Calculated properties

Compound  Space group  Case  Method  Remark  Result
Mo(110) with adsorbed SiH3F  -  -  detailed balance with unit sticking on rev-vdW-DF2  this method missed its lab check on binding energies  log10 of the desorption rate constant in s⁻¹ at 200 °C -9.9; log10 of the desorption rate constant in s⁻¹ at 300 °C -5.3; log10 of the desorption rate constant in s⁻¹ at 400 °C -2.1
amorphous Al2O3 with 7.2 OH per nm²  -  reaction CoCp(CO)2 → Co(C5H5)(CO)* + CO (CoCp(CO)2 = dicarbonyl(cyclopentadienyl)cobalt), 1.11 nm² cell  ωB97M-V//r2SCAN+rVV10  r2SCAN+rVV10 missed its lab check on barriers; includes a surface proton's move; its electronic state is in doubt; one patch of a glass that a learned potential made; the slab has a lower form  transition-state energy relative to the adsorbed state 1.30 eV
Cl/α-cristobalite SiO2(101) at a coverage of 4.9 nm⁻²  -  etch step (*O)3SiCl + HF(g) → (*O)3SiF + HCl(g) (HF replacing Cl), in-plane cell area of 1.63 nm²  r2SCAN+rVV10  -  calculated energy gap E_g of the thin slab with its surface states prior to the reaction 6.80 eV; calculated electronic gap of the thin slab model at the TS geometry, counting surface states 6.55 eV; calculated gap between the highest occupied and lowest unoccupied levels of the thin slab, surface states included, after the step and loss of any gaseous product 6.79 eV
AlCl3(ads) on clean Pt(111)  -  molecularly adsorbed at 0.94 per nm²  r2SCAN+rVV10  this method missed its lab check; counts from the monomer, though the vapour can be largely dimers  binding energy to the surface (negative if bound) -2.12 eV
reaction Rh(C2H4)2(Cp)* → Rh(cyclo[CCHCHCHCH])(C2H4)2* + H* on Rh(111) precovered with 12.7 H per nm²  -  A = 1.57 nm²  harmonic transition-state theory on RPBE//rev-vdW-DF2  may be too fast, as any rise to the separated fragments isn't counted; the reactant is unbound in this method, so this means little  200 °C forward rate constant, log10(k/s⁻¹) 10.1; 300 °C forward rate constant, log10(k/s⁻¹) 10.5; 400 °C forward rate constant, log10(k/s⁻¹) 10.8
GaInO4Zn  P2/m, No. 10  W_In–Zn_Ga, Ga and Zn ordered in rows, charge +2, on the In site with 6 O at 2.15 to 2.21 Å, atom: Zn with 5 O at 1.96 to 2.18 Å, part of the defect  PBEsol ΔSCF on r2SCAN geometries  such values missed their lab check, which had only other elements  change in zinc 2p binding energy from its perfect-crystal value 0.34 eV
F_O defect in a-Ga-Zn-O (Ga/Zn = 1/5)  -  defect charge +1, fluoride anion with Zn–F bonds of 1.95 Å and 1.97 Å  r²SCAN  a learned potential made the glass  maximum harmonic wavenumber ν̃_max of the defect atoms, host held fixed 384 cm⁻¹; AIM charge q(F) of that atom -0.79 e
clean (0001) facet of Ru  -  reaction [CH3O3S]* + Hf(NMe2)4 → NMe2* + [CH3O3S]Hf(NMe2)3* (Hf(NMe2)4 = tetrakis(dimethylamido)hafnium) at a full inhibitor layer of methanesulfonic acid (bound by MeSO3H → CH3SO3* + ½ H2; 5.7 per nm²), less one molecule per cell,, 10 Pa gas pressure, 1.57 nm² cell  transition-state theory on optB88-vdW//r2SCAN+rVV10  not checked against measurements; with estimated vibrations  log10[k(250 °C)/s⁻¹] for the adsorbed precursor state reacting -8.4
wurtzite GaN  P63mc, No. 186  Gd_Ga center, charge state 0, defect concentration 1×10²⁰ cm⁻³, orientational average  HSE06 (partly with r2SCAN force constants) + T-matrix and Boltzmann transport  the same calculation in r2SCAN missed its lab check; from a small supercell, whose images affect the defect strongly  lattice thermal conductivity at room temperature with defect scattering from the mass difference only 131 W/m-K; LTC at room temperature with the defect modelled solely by changes in interatomic force constants 130 W/m-K
CaSn3  Pm-3m, No. 221  r2SCAN-optimized geometry  LAK + Boltzmann transport with a constant relaxation time  the same calculation in r2SCAN missed its lab check on Hall coefficients for a constant mean free path; the lattice has imaginary phonons at 295 K in one or more functionals  ordinary Hall coefficient for ω_cτ ≪ 1 at 295 K (R_H < 0 for electrons) 3.64 ×10⁻¹⁰ m³/C
interstitial Cu in amorphous SiOCN containing 11% H  -  q = +1, average of the lowest-energy sites of the cells  r²SCAN  this method missed its lab check; the glass is a bond-switching model  shortest interatomic distance from Cu 1.94 Å
CH3 on the Al-terminated CuAl2(001) slab (θ phase, initial N adatom density 8.2 per nm²)  -  A = 1.46 nm²  rev-vdW-DF2  this method missed its lab check on clean surfaces; the surface itself rearranges; the search may have missed a lower arrangement of the layer; may include a further rebuilding of the surface  ΔE_ads (negative for stable adsorption) -2.34 eV; adsorption energy penalty vs. the clean surface (positive = weaker binding) -0.06 eV
non-crystalline In–Ga–Zn oxide with [In]:[Ga]:[Zn] = 3:2:1  -  O atom (bonded to 1 In and 2 Ga at 1.86 to 2.13 Å), non-defective cell, melt-quench realization 2  r²SCAN  such values missed their lab check; a learned potential made the glass  C_Q (e²qQ/h) of ¹⁷O 6.29 MHz; η_Q 0.59
Cu adatom at a close-packed step on Cu(100) with Si at alternate step-edge sites  -  -  PBEsol  the same calculation in r2SCAN+rVV10 missed its lab check on barriers; the added element's arrangement is assumed  upper-terrace diffusion barrier (hopping) 0.644 eV; migration barrier along the step bottom, by hopping 0.417 eV; step-descent barrier by hopping, from the upper step edge 0.659 eV; ESB for a descending hop (descent transition state relative to terrace transition state) -0.014 eV; step-down diffusion barrier via atomic exchange, relative to the upper-edge site 0.551 eV; Ehrlich–Schwoebel barrier for exchange (step-descent saddle energy minus terrace saddle energy) -0.122 eV
rupture of the Si–N linkage upon OH⁻ attack on Si(NH2)2F–NH2 (a molecular model of silicon nitride) in aqueous media  -  extra explicit waters: 3, etchant: 1 M, mechanism: associative  LC-ωPBE-D3(BJ)/SMD//B3LYP-D4  this method missed its lab check; ωB97M-V's Si-N barriers are far below those from measured etch rates  free energy of activation ΔG_act (25 °C, max. rise from reactants or any prior minimum) 70.9 kJ/mol; common logarithm of the transition-state theory (TST) rate per bond per second in 1 molar etchant at 25 °C 0.4
gas-phase dissociative ionization e⁻ + SiMe2I2 → SiMe2I⁺ + I + 2 e⁻  -  -  r2SCAN-D4//ωB97X-D3(BJ)  not checked against measurements  reaction threshold energy from thermochemistry at 0 K 9.89 eV